rutile TiO2 with 1 Bi for Ti and 1 F for O in 8 formula units, lowest arrangement found, stress-free, space group Cm, the ideal rutile cell's axes a ≤ b | LDA (remark: the same calculation in r2SCAN+rVV10 missed its lab check; undoped rutile TiO2 comes out much too soft) | wavenumber of the soft transverse optical phonon polarised along a 213 cm^-1 | polar soft-mode frequency ωSM along b 213 cm^-1 | ω_soft (E ∥ c) 188 cm^-1 | Δε_soft/ε_ion along a 0.43 | relative contribution of the soft mode to the lattice dielectric constant along b 0.43 | soft-mode fraction of the ionic dielectric constant along c 0.21
anatase TiO2 with 4 Hf for Ti in 8 formula units, one quasi-random cell, stress-free, space group P21, the ideal anatase cell's axes a ≤ b | PBEsol (remark: the same calculation in r2SCAN+rVV10 missed its lab check; the cell is polar, so this may be a frozen ferroelectric's response) | wavenumber of the soft transverse optical phonon polarised along a 40 cm^-1 | polar soft-mode frequency ωSM along b 40 cm^-1 | ω_soft (E ∥ c) 94 cm^-1 | Δε_soft/ε_ion along a 0.11 | relative contribution of the soft mode to the lattice dielectric constant along b 0.11 | soft-mode fraction of the ionic dielectric constant along c 0.17
rutile-phase TiO₂ containing 2 Y in place of Ti and 1 vacant O site per 8 formula units, lowest-energy configuration found, zero stress, space group Imm2, ideal rutile axes a ≤ b | LDA (remark: the same calculation in r2SCAN+rVV10 missed its lab check; undoped rutile TiO2 comes out much too soft) | wavenumber of the soft transverse optical phonon polarised along a 251 cm^-1 | polar soft-mode frequency ωSM along b 251 cm^-1 | ω_soft (E ∥ c) 131 cm^-1 | Δε_soft/ε_ion along a 0.30 | relative contribution of the soft mode to the lattice dielectric constant along b 0.30 | soft-mode fraction of the ionic dielectric constant along c 0.21
B1 MgO with 2 substitutional Be on the Mg sublattice per 16-formula-unit supercell, one quasi-random cell, (001) film at 0% biaxial strain, space group Cm, pseudocubic axes a ≤ b | LDA (remark: the same calculation in r2SCAN+rVV10 missed its lab check; r2SCAN+rVV10 missed a lab check of how strain shifts anatase's soft mode) | wavenumber of the soft transverse optical phonon polarised along a 461 cm^-1 | polar soft-mode frequency ωSM along b 403 cm^-1 | ω_soft (E ∥ c) 449 cm^-1 | Δε_soft/ε_ion along a 0.13 | relative contribution of the soft mode to the lattice dielectric constant along b 0.19 | soft-mode fraction of the ionic dielectric constant along c 0.10
(100) TiO₂/ZrO₂ SL (anatase), 2 and 1 cation planes in turn, stress-free, space group C2/m, the ideal anatase cell's axes | r²SCAN+rVV10 (remark: this method missed its lab check) | wavenumber of the soft transverse optical phonon polarised along a 158 cm^-1 | polar soft-mode frequency ωSM along b 59 cm^-1 | ω_soft (E ∥ c) 290 cm^-1 | Δε_soft/ε_ion along a 0.22 | relative contribution of the soft mode to the lattice dielectric constant along b 0.24 | soft-mode fraction of the ionic dielectric constant along c 0.69
anatase TiO2 with 1 Sc for Ti and 1 V for Ti in 16 formula units, lowest arrangement found, stress-free, space group P1, the ideal anatase cell's axes a ≤ b | r²SCAN+rVV10 (remark: this method missed its lab check; the cell is polar, so this may be a frozen ferroelectric's response) | wavenumber of the soft transverse optical phonon polarised along a 258 cm^-1 | polar soft-mode frequency ωSM along b 243 cm^-1 | ω_soft (E ∥ c) 332 cm^-1 | Δε_soft/ε_ion along a 0.39 | relative contribution of the soft mode to the lattice dielectric constant along b 0.15 | soft-mode fraction of the ionic dielectric constant along c 0.21
perovskite SrTiO3 with 2 Y for Sr and 1 Sr vacancy in 8 formula units, lowest arrangement found, stress-free, space group Pmm2, pseudocubic axes a ≤ b ≤ c | r²SCAN+rVV10 (remark: this method missed its lab check; the cell is polar, so this may be a frozen ferroelectric's response; omits the quantum motion that keeps real SrTiO3 non-polar) | wavenumber of the soft transverse optical phonon polarised along a 97 cm^-1 | polar soft-mode frequency ωSM along b 98 cm^-1 | ω_soft (E ∥ c) 171 cm^-1 | Δε_soft/ε_ion along a 0.21 | relative contribution of the soft mode to the lattice dielectric constant along b 0.22 | soft-mode fraction of the ionic dielectric constant along c 0.13
Ca-doped anatase TiO₂ with 1 Ca substituting for Ti and 1 oxygen vacancy per 12 formula units, most stable configuration found, fully relaxed cell, Cm symmetry, parent anatase axes a ≤ b | r²SCAN+rVV10 (remark: this method missed its lab check) | wavenumber of the soft transverse optical phonon polarised along a 162 cm^-1 | polar soft-mode frequency ωSM along b 89 cm^-1 | ω_soft (E ∥ c) 315 cm^-1 | Δε_soft/ε_ion along a 0.12 | relative contribution of the soft mode to the lattice dielectric constant along b 0.10 | soft-mode fraction of the ionic dielectric constant along c 0.13
perovskite SrTiO3 with 1 Y for Ti and 1 F for O in 4 formula units, lowest arrangement found, stress-free, space group P1, pseudocubic axes a ≤ b ≤ c | r²SCAN+rVV10 (remark: this method missed its lab check; the cell is polar, so this may be a frozen ferroelectric's response; omits the quantum motion that keeps real SrTiO3 non-polar) | wavenumber of the soft transverse optical phonon polarised along a 63 cm^-1 | polar soft-mode frequency ωSM along b 123 cm^-1 | ω_soft (E ∥ c) 147 cm^-1 | Δε_soft/ε_ion along a 0.25 | relative contribution of the soft mode to the lattice dielectric constant along b 0.14 | soft-mode fraction of the ionic dielectric constant along c 0.12
perovskite (SrHfO₃)_8 containing 1 substitutional Mg at Sr positions, stress-free, space group Pm, pseudocubic axes a ≤ b ≤ c | LDA (remark: the same calculation in r2SCAN+rVV10 missed its lab check) | wavenumber of the soft transverse optical phonon polarised along a 94 cm^-1 | polar soft-mode frequency ωSM along b 191 cm^-1 | ω_soft (E ∥ c) 189 cm^-1 | Δε_soft/ε_ion along a 0.10 | relative contribution of the soft mode to the lattice dielectric constant along b 0.25 | soft-mode fraction of the ionic dielectric constant along c 0.13
perovskite SrTiO₃ supercell of 8 formula units with 1 Ti replaced by Mg and 1 O removed, zero-stress geometry in P1, lowest-energy atomic arrangement found, axes chosen so that apc ≤ bpc ≤ cpc | r²SCAN+rVV10 (remark: this method missed its lab check; the cell is polar, so this may be a frozen ferroelectric's response; its symmetry isn't settled; omits the quantum motion that keeps real SrTiO3 non-polar) | wavenumber of the soft transverse optical phonon polarised along a 91 cm^-1 | polar soft-mode frequency ωSM along b 70 cm^-1 | ω_soft (E ∥ c) 16 cm^-1 | Δε_soft/ε_ion along a 0.63 | relative contribution of the soft mode to the lattice dielectric constant along b 0.24 | soft-mode fraction of the ionic dielectric constant along c 0.40
RP-structured Ca₃Ti₂O₇, (001) film at -2% biaxial strain, space group Cmc21, the ideal Ruddlesden-Popper cell's axes a ≤ b | r²SCAN+rVV10 (remark: this method missed its lab check; the cell is polar, so this may be a frozen ferroelectric's response; r2SCAN+rVV10 missed a lab check of how strain shifts anatase's soft mode) | wavenumber of the soft transverse optical phonon polarised along a 123 cm^-1 | polar soft-mode frequency ωSM along b 123 cm^-1 | ω_soft (E ∥ c) 274 cm^-1 | Δε_soft/ε_ion along a 0.20 | relative contribution of the soft mode to the lattice dielectric constant along b 0.20 | soft-mode fraction of the ionic dielectric constant along c 0.24
perovskite (SrTiO₃)_8 containing 4 substitutional Ca at Sr positions, one special quasirandom structure, (001) film biaxially strained by 0%, Pm phase, pseudocubic a ≤ b | PBEsol (remark: the same calculation in r2SCAN+rVV10 missed its lab check; the perovskite cell's tilts and polarity may come from its cation order; for one orientation of the dopants; the cell is polar, so this may be a frozen ferroelectric's response; r2SCAN+rVV10 missed a lab check of how strain shifts anatase's soft mode; omits the quantum motion that keeps real SrTiO3 non-polar) | wavenumber of the soft transverse optical phonon polarised along a 63 cm^-1 | polar soft-mode frequency ωSM along b 42 cm^-1 | ω_soft (E ∥ c) 95 cm^-1 | Δε_soft/ε_ion along a 0.15 | relative contribution of the soft mode to the lattice dielectric constant along b 0.24 | soft-mode fraction of the ionic dielectric constant along c 0.57
rutile phase of TiO₂, C2/m film in (111) orientation, epitaxial strain η = -0.5%, ideal rutile axes labeled so that a ≤ b | LDA (remark: the same calculation in r2SCAN+rVV10 missed its lab check; r2SCAN+rVV10 missed a lab check of how strain shifts anatase's soft mode; undoped rutile TiO2 comes out much too soft) | wavenumber of the soft transverse optical phonon polarised along a 127 cm^-1 | polar soft-mode frequency ωSM along b 127 cm^-1 | ω_soft (E ∥ c) 127 cm^-1 | Δε_soft/ε_ion along a 0.44 | relative contribution of the soft mode to the lattice dielectric constant along b 0.44 | soft-mode fraction of the ionic dielectric constant along c 0.20
perovskite (SrTiO₃)_8 containing 1 substitutional Zr at Ti positions, stress-free, space group R3, pseudocubic axes a ≤ b ≤ c | PBEsol (remark: the same calculation in r2SCAN+rVV10 missed its lab check; the cell is polar, so this may be a frozen ferroelectric's response; omits the quantum motion that keeps real SrTiO3 non-polar) | wavenumber of the soft transverse optical phonon polarised along a 137 cm^-1 | polar soft-mode frequency ωSM along b 137 cm^-1 | ω_soft (E ∥ c) 137 cm^-1 | Δε_soft/ε_ion along a 0.22 | relative contribution of the soft mode to the lattice dielectric constant along b 0.22 | soft-mode fraction of the ionic dielectric constant along c 0.22
rutile phase of TiO₂, epitaxial (001) film, 25% of the misfit to IrO₂ accommodated elastically, space group P42/mnm, undistorted rutile axes with a ≤ b | PBEsol (remark: the same calculation in r2SCAN+rVV10 missed its lab check; r2SCAN+rVV10 missed a lab check of how strain shifts anatase's soft mode; undoped rutile TiO2 comes out much too soft) | wavenumber of the soft transverse optical phonon polarised along a 102 cm^-1 | polar soft-mode frequency ωSM along b 102 cm^-1 | ω_soft (E ∥ c) 77 cm^-1 | Δε_soft/ε_ion along a 0.99 | relative contribution of the soft mode to the lattice dielectric constant along b 0.99 | soft-mode fraction of the ionic dielectric constant along c 1